Compound; Symmetry; Method; Remark; Enthalpy of mixing ΔH_mix from the P4/mmm end members MoCo3Al2 and TiCo3Al2 [meV atom⁻¹]
TiMoCo6Al4; I4/mmm; BEEF-vdW; doubtful: it includes the strain energy of another functional's geometry; 31.77